Sc2MnCuSi4 (Amm2) was studied in PBEsol, where its volume equals 15 Å³ per atom.